Bi2MgTiO6 in P1
functional: r2SCAN
E(VB) − E(VB−1): 0.14 eV

Tl2TeBr2Cl4 in I4/m
functional: r2SCAN+rVV10
E(VB) − E(VB−1): 0.94 eV

Ga$_{2}$SeS$_{2}$ in Cc
functional: r2SCAN
E(VB) − E(VB−1): 0.34 eV

K3Mg2CdH9 in P-3m1
functional: r2SCAN
E(VB) − E(VB−1): 1.26 eV

Li6H4O in Cmcm
functional: r2SCAN
E(VB) − E(VB−1): 0.00 eV

C$_{12}$H$_{21}$CuN$_{2}$Si in P$\bar{1}$
functional: r2SCAN+rVV10
E(VB) − E(VB−1): 0.05 eV

Cs$_{2}$CaZn$_{2}$S$_{4}$ in C2/m
functional: r2SCAN+rVV10
E(VB) − E(VB−1): 0.02 eV

Li$_{3}$SmTb$_{2}$S$_{6}$ in C2/m
functional: r2SCAN
E(VB) − E(VB−1): 0.10 eV

KAgCdS2 in P2/c
functional: r2SCAN+rVV10
E(VB) − E(VB−1): 0.33 eV

NaTl2Al3F12 in R-3m
functional: r2SCAN
E(VB) − E(VB−1): 0.00 eV

K$_{2}$CaSnS$_{4}$ in I$\bar{4}$2m
functional: r2SCAN+rVV10
E(VB) − E(VB−1): 0.00 eV

RbHfF$_{5}$ in Cmce
functional: r2SCAN
E(VB) − E(VB−1): 0.00 eV

CaZnP2O7 in P21/c
functional: r2SCAN
E(VB) − E(VB−1): 0.00 eV

RbLaSeS in R3m
functional: r2SCAN+rVV10
E(VB) − E(VB−1): 0.00 eV

Cu$_{2}$MgSnSe$_{4}$ in Pmn2$_{1}$
functional: r2SCAN
E(VB) − E(VB−1): 0.00 eV

C$_{15}$H$_{21}$Br$_{3}$ in R3
functional: r2SCAN+rVV10
E(VB) − E(VB−1): 0.01 eV

LiYCdBr$_{6}$ in P$\bar{3}$1c
functional: r2SCAN+rVV10
E(VB) − E(VB−1): 0.03 eV

RbZn2(BO3)Cl2 in R32
functional: r2SCAN
E(VB) − E(VB−1): 0.40 eV

C26H30O10 in P-1
functional: r2SCAN+rVV10
E(VB) − E(VB−1): 0.34 eV

Na4Zr3S8 in R-3m
functional: r2SCAN
E(VB) − E(VB−1): 0.00 eV

Ag2BiSbS4 in Imma
functional: r2SCAN
E(VB) − E(VB−1): 0.00 eV

Li5(PO4)F2 in Amm2
functional: r2SCAN
E(VB) − E(VB−1): 0.21 eV

Ba$_{3}$BiP in Pnma
functional: r2SCAN+rVV10
E(VB) − E(VB−1): 0.00 eV

Tl$_{2}$Ag$_{2}$HgF$_{6}$ in C2/m
functional: r2SCAN
E(VB) − E(VB−1): 0.17 eV